Calculated properties

Compound  Symmetry  Case  Method  Result
Ga3AlP4  Pmm2  -3% uniaxial strain along [001], other dimensions held  DFT (PBE)  hole mass (harmonic mean over directions) 0.251 m_e; energy relative to the unstrained cell 7.805 meV/atom; uniaxial stress, positive in tension -3.865 GPa
Ta-Mo compound TaMo  Cmmm  -  DFT (PBEsol)  volume 16.4 Å³/atom